| Formula | Space group | Case | Method | Workfunction [eV] |
|---|---|---|---|---|
| (100) TaPd2Cu surface | I4/mmm | 7.7 Å film | rev-vdW-DF2 | 4.99 |
| (110) Y2TeSe surface | P4mm | 14.5 Å film | GGA-PBEsol | 2.98 |